First-principles data

DFT-LDA run on Cs3RbSe2 (P-4m2), at 0.5 gigapascals finished: lowest optical-branch frequency at the BZ center (negative for an imaginary mode) = 43.80 cm⁻¹, average ε∞ = 3.851, orientationally averaged refractive index in the long-wavelength limit = 1.962, birefringence (ne − no) = 0.000